Calculated properties

r2SCAN meta-GGA gives a random alloy of Co0.254Al0.746 (Fm-3m) (remark: The cell didn't keep the structure that is given, since its atoms moved up to 2.0 Å from their sites and it was strained by 9%, so its values are those of a distorted form) an average interatomic distance between bonded Co atoms of 3.21 Å, an average Co–Al bond length of 2.77 Å and an average interatomic distance between bonded Al atoms of 3.15 Å. r²SCAN+rVV10 predicts that monoclinic Hf1 Te4 V1 (P2/m) has a magnetic moment per atom of 0.25 μB/atom. r2SCAN meta-GGA gives the (1 0 0) surface plane of orthorhombic P1 Pd1 Rh1 (Pnma) (top layer Pd, then Rh) a scalar surface stress ½ Tr f (positive if tensile) of 1.6 N/m. r²SCAN+rVV10 predicts that the (1 0 0) surface plane of cubic Al1 Ba3 O1 (Pm-3m) (top layer a half-occupied layer of Ba2O, then BaAl) has a scalar surface stress ½ Tr f (positive if tensile) of 0.9 N/m. r2SCAN meta-GGA predicts that the (011) surface of NiSnTe (Pmn21) (ending in half a plane of Te over Sn) has a workfunction of 4.39 eV. r²SCAN+rVV10 predicts that monoclinic Co2 Nb4 Ni1 Se12 (C2/m) has a shortest distance between atoms in adjacent layers of 3.48 Å. r2SCAN meta-GGA gives the (1 0 2) surface plane of monoclinic Ag1 Au1 S4 (P2/c) (top layer 2 S, then AgAu, from the bulk band edges) an ionization potential of 5.71 eV. HSE06 hybrid DFT gives the (0 1 0) surface plane of orthorhombic Ge1 Se2 (Fdd2) (top layer a half-occupied layer of Se, then Se and Ge, from the bulk band edges) an EA of 3.93 eV. PBE0 predicts that O on N's site next to Ti on Al's site in wurtzite AlN (P63mc) has a (+/2+) CTL above the VBM of 2.87 eV, a (0/+) CTL above the VBM of 4.42 eV and a (-/0) CTL above the VBM of 5.67 eV. r²SCAN+U predicts that the (110) surface of MnAlCrO4 (Imma) (ending in half a plane of Mn over 2 O, from the bulk band edges) has an ionization potential of 4.87 eV. r2SCAN meta-GGA gives the (10-11) surface plane of hexagonal Al12 La1 O19 (P6_3mc) (top layer Al (out of Al2O4), then O (out of AlO), O (out of AlO), 2 O (out of Al3O2), 2 O (out of 5 O) and 2 Al) a workfunction of 2.62 eV. r2SCAN meta-GGA gives the (0 1 0) surface plane of monoclinic Ca2 La1 O6 Sb1 (P2_1/c) (top layer O, then O and O) an energy of filled surface states above the top of the valence band of 0.29 eV, a bulk CBM minus lowest unoccupied surface-state energy of 0.85 eV and a scalar surface stress ½ Tr f (positive if tensile) of 0.5 N/m. r2SCAN meta-GGA gives a random alloy of Lu0.2In1.8Si2O7 (C2/m) an average Lu–O nearest-neighbor distance of 2.22 Å and an average In–O nearest-neighbor distance of 2.18 Å. r²SCAN with HSE06 band edges gives a Ho dopant on a Ca site in orthorhombic Ca3 O1 Si1 (Imma) (4e site, x = 0, y = 0.25, z = 0.04, in the growth limit that most favours the defect) an E_form at the VBM (q = +1) of -0.13 eV and an E_form at the VBM (q = 0) of 0.46 eV. r2SCAN meta-GGA gives a neutral vacant O site in β-quartz SiO2 (oxygen chemical potential at its upper limit) a defect formation energy (no ionic relaxation) of 6.81 eV and a change in total magnetic moment of 0.0 Bohr magnetons. r²SCAN+rVV10 with HSE06 band edges predicts that a La dopant on a Hg site in monoclinic Hg1 Mg2 Te3 (Cc) has an emission bandwidth at room temperature for hole capture by a center of charge -1 of 0.38 eV.